DFT results

At the r²SCAN+U level, LiCa₇Fe₈Te₈O₄₈ (space group P1) shows an atomic volume of 12.6 A^3/atom.
According to hybrid DFT (HSE06), Ag₂CuPS₄ (space group P-42m) has an atomic volume of 20.4 A^3/atom.